According to r²SCAN+rVV10 shifted to the HSE06 gap, Ca(BF4)2 in C2/m has a lowest photon energy with direct absorption coefficient α$_{dir}$ ≥ 1 μm⁻¹ of 11.05 eV, a calculated absorption onset energy minus bandgap of 0.12 eV, a lowest photon energy with direct absorption coefficient α$_{dir}$ ≥ 10 μm⁻¹ of 11.33 eV, a direct absorption coefficient at 589 nm of 0.00 per μm and an ideal solar cell efficiency for a 0.5 μm thick absorber with direct absorption only of 0.0 %.
At the r²SCAN shifted to the HSE06 gap level, BaSr2MgSi2O8 in P-3m1 shows a lowest photon energy with direct absorption coefficient α$_{dir}$ ≥ 1 μm⁻¹ of 6.93 eV, a calculated absorption onset energy minus bandgap of 0.27 eV, a lowest photon energy with direct absorption coefficient α$_{dir}$ ≥ 10 μm⁻¹ of 7.53 eV, a direct absorption coefficient at 589 nm of 0.00 per μm and an ideal solar cell efficiency for a 0.5 μm thick absorber with direct absorption only of 0.0 %.
At the r²SCAN+rVV10 shifted to the HSE06 gap level, C16H39NaO6Si3 in R3 shows a lowest photon energy with direct absorption coefficient α$_{dir}$ ≥ 1 μm⁻¹ of 5.08 eV, a calculated absorption onset energy minus bandgap of 0.28 eV, a lowest photon energy with direct absorption coefficient α$_{dir}$ ≥ 10 μm⁻¹ of 6.16 eV, a direct absorption coefficient at 589 nm of 0.00 per μm and an ideal solar cell efficiency for a 0.5 μm thick absorber with direct absorption only of 0.0 %.
According to r²SCAN shifted to the HSE06 gap, K5GaO4 in Pmmn has a lowest photon energy with direct absorption coefficient α$_{dir}$ ≥ 1 μm⁻¹ of 3.78 eV, a calculated absorption onset energy minus bandgap of 0.33 eV, a lowest photon energy with direct absorption coefficient α$_{dir}$ ≥ 10 μm⁻¹ of 4.28 eV, a direct absorption coefficient at 589 nm of 0.00 per μm and an ideal solar cell efficiency for a 0.5 μm thick absorber with direct absorption only of 0.3 %.
According to r²SCAN+U shifted to the HSE06 gap, HgNiF$_{6}$ in R$\bar{3}$, #148 has a lowest photon energy with direct absorption coefficient α$_{dir}$ ≥ 1 μm⁻¹ of 3.40 eV, a calculated absorption onset energy minus bandgap of 0.06 eV, a lowest photon energy with direct absorption coefficient α$_{dir}$ ≥ 10 μm⁻¹ of 3.57 eV, a direct absorption coefficient at 589 nm of 0.00 per μm and an ideal solar cell efficiency for a 0.5 μm thick absorber with direct absorption only of 1.7 %.
At the r²SCAN shifted to the HSE06 gap level, RbTl3(SeO4)2 in P-3m1 shows a lowest photon energy with direct absorption coefficient α$_{dir}$ ≥ 1 μm⁻¹ of 4.54 eV, a calculated absorption onset energy minus bandgap of 0.03 eV, a lowest photon energy with direct absorption coefficient α$_{dir}$ ≥ 10 μm⁻¹ of 5.22 eV, a direct absorption coefficient at 589 nm of 0.00 per μm and an ideal solar cell efficiency for a 0.5 μm thick absorber with direct absorption only of 0.0 %.
According to r²SCAN shifted to the HSE06 gap, Ti$_{3}$W$_{2}$O$_{12}$ in Pbcn, #60 has a lowest photon energy with direct absorption coefficient α$_{dir}$ ≥ 1 μm⁻¹ of 3.90 eV, a calculated absorption onset energy minus bandgap of 0.18 eV, a lowest photon energy with direct absorption coefficient α$_{dir}$ ≥ 10 μm⁻¹ of 4.36 eV, a direct absorption coefficient at 589 nm of 0.00 per μm and an ideal solar cell efficiency for a 0.5 μm thick absorber with direct absorption only of 0.1 %.
According to r²SCAN shifted to the HSE06 gap, Rb3HgPd2F9 in P-3m1 has a lowest photon energy with direct absorption coefficient α$_{dir}$ ≥ 1 μm⁻¹ of 3.31 eV, a calculated absorption onset energy minus bandgap of 0.07 eV, a lowest photon energy with direct absorption coefficient α$_{dir}$ ≥ 10 μm⁻¹ of 3.46 eV, a direct absorption coefficient at 589 nm of 0.00 per μm and an ideal solar cell efficiency for a 0.5 μm thick absorber with direct absorption only of 2.2 %.
At the r²SCAN+U shifted to the HSE06 gap level, BaCo$_{2}$O$_{4}$ in Pmmn, #59 shows a lowest photon energy with direct absorption coefficient α$_{dir}$ ≥ 1 μm⁻¹ of 3.99 eV, a calculated absorption onset energy minus bandgap of 0.27 eV, a lowest photon energy with direct absorption coefficient α$_{dir}$ ≥ 10 μm⁻¹ of 4.21 eV, a direct absorption coefficient at 589 nm of 0.00 per μm and an ideal solar cell efficiency for a 0.5 μm thick absorber with direct absorption only of 0.0 %.
At the r²SCAN shifted to the HSE06 gap level, La$_{2}$InSbO$_{7}$ in Imma, #74 shows a lowest photon energy with direct absorption coefficient α$_{dir}$ ≥ 1 μm⁻¹ of 4.56 eV, a calculated absorption onset energy minus bandgap of 0.73 eV, a lowest photon energy with direct absorption coefficient α$_{dir}$ ≥ 10 μm⁻¹ of 5.30 eV, a direct absorption coefficient at 589 nm of 0.00 per μm and an ideal solar cell efficiency for a 0.5 μm thick absorber with direct absorption only of 0.0 %.
According to r²SCAN+rVV10 shifted to the HSE06 gap, CsRb$_{2}$K$_{3}$Cl$_{6}$ in C2/m, #12 has a lowest photon energy with direct absorption coefficient α$_{dir}$ ≥ 1 μm⁻¹ of 6.41 eV, a calculated absorption onset energy minus bandgap of 0.03 eV, a lowest photon energy with direct absorption coefficient α$_{dir}$ ≥ 10 μm⁻¹ of 7.19 eV, a direct absorption coefficient at 589 nm of 0.00 per μm and an ideal solar cell efficiency for a 0.5 μm thick absorber with direct absorption only of 0.0 %.
According to r²SCAN+rVV10 shifted to the HSE06 gap, Sr$_{2}$GeCl$_{6}$ in P2$_{1}$/c, #14 has a lowest photon energy with direct absorption coefficient α$_{dir}$ ≥ 1 μm⁻¹ of 4.67 eV, a calculated absorption onset energy minus bandgap of 0.10 eV, a lowest photon energy with direct absorption coefficient α$_{dir}$ ≥ 10 μm⁻¹ of 4.76 eV, a direct absorption coefficient at 589 nm of 0.00 per μm and an ideal solar cell efficiency for a 0.5 μm thick absorber with direct absorption only of 0.0 %.